Within DFT (r2SCAN), Pd$_2$Cu$_{10}$AgAu$_{11}$ (No. 123) is found to have an energy of formation of -0.07 eV/atom.
LaY$_7$O$_{12}$ (No. 15) was studied in hybrid DFT (HSE06), where its theoretical band gap equals 5.60 eV.
Within DFT (r2SCAN), TlCuZn$_6$Be$_6$S$_{14}$ (No. 146) is found to have a density of 3.91 g/cm³, an energy above competing phases of 71 meV/atom and a cohesive energy of 3.74 eV/atom.
Within r2SCAN+rVV10, CaIn$_2$Te$_4$ (No. 166) is found to have a net moment of 0.00 μB/atom.